Simulation summary

When Pb substituting for In in InSnBr3 in R3c (1 in 6) is calculated with DFT (LDA), the calculated maximum bandgap in the neighbourhood of the Fermi energy is 1.295 eV and the calculated energy separation between the highest filled and lowest empty states is 0.000 eV. We ran hybrid DFT (HSE06) on a neutral Al vacancy in LiTaCoAl in F-43m (32-atom cell, from the pure elements) (remark: doubtful: it includes the strain energy of another functional's geometry) and found that its energy of formation is 5.35 eV. We ran DFT (LDA) on neutral antisite Mn on the Ca sublattice in Ca<sub>2</sub>MnSbO<sub>6</sub> in C2/m, no. 12 (supercell size: 40 atoms, reference: pure elements) (remark: not the ground state; doubtful: it includes the strain energy of another functional's geometry) and found that its energy of formation is 4.53 eV. We ran PET-OMat-S (machine-learned potential) on Ni<sub>8</sub>ZnHg<sub>5</sub>Ge<sub>2</sub> in Amm2, no. 38 and found that its E<sub>f</sub> is 0.12 eV atom⁻¹. When SnSiO<sub>4</sub> in P6<sub>3</sub>mc, no. 186 is calculated with hybrid DFT (HSE06), the volume per atom is 22.1 Å³/atom. When the (001) facet of MgZnSi<sub>2</sub>O<sub>6</sub> in C2/c, no. 15 (film thickness 9.9 Å) is calculated with r²SCAN+rVV10, the E<sub>vac</sub> − E<sub>CBM</sub> is 3.78 eV. We ran DFT (PBEsol) on the (110) facet of PtPdTe<sub>4</sub> in C2/m, no. 12 (film thickness 7.9 Å) and found that its surface formation energy is 0.77 J/m^2. When a neutral Hf-on-Ti antisite in HfTi2Si2 in P4/mbm (30-atom cell) is calculated with DFT (PBEsol), the electronic density of states near the Fermi level (within about 0.4 eV) is 0.678 states/eV per atom.